compound & method & remark & Ta_Ru–V_Ru pair migration barrier along [1-210] [eV] & Ta_Ru–V_Ru pair migration barrier along [10-1-4] [eV] \\
\hline
Ta diffusion along the [1-210] symmetric tilt boundary with a (20-21) boundary plane in hcp Ru & DFT (r2SCAN) & this method missed its lab check & 2.01 & 3.20 \\